First-principles data

DFT-r2SCAN run on La2MnScSe5 [Cmc21] finished: formation energy = -1.92 eV per atom
r²SCAN+rVV10 run on C6H6N4Ni [Pbcn] finished: formation energy = -0.03 eV per atom
r²SCAN+rVV10 run on rhombohedral CeFrTe2 [R-3m] finished: formation energy = -1.64 eV per atom
DFT-r2SCAN run on orthorhombic Al2Ir [Cmcm] finished: formation energy = -0.88 eV per atom